Computed values

Within r2SCAN+rVV10, tetragonal Cu$_4$Zn$_3$Ga$_2$ (P4/mmm) is found to have a D$_{calc}$ of 8.22 g/cm^3, a formation energy ΔE$_{cp}$ relative to the most competing phases of 23 meV/atom, an energy of cohesion of 3.17 eV per atom and a N(E$_F$) of 0.23 per eV per atom.